Cs2SeI4 (space group I4/mmm) was studied in r2SCAN, where its calculated bandgap energy equals 1.78 eV. MgTi2CSn (space group P4/mmm) was studied in HISS, where its calculated bandgap energy equals 0.00 eV. Within evGW0@r²SCAN, Sc2InGaN4 (space group P3m1) ([0001] axis strained uniaxially by +1.6%) is found to have a calculated bandgap energy of 2.48 eV. TaRu5Si4 (space group P4/mmm) (at 8 GPa) was studied in HSEsol, where its calculated bandgap energy equals 0.00 eV.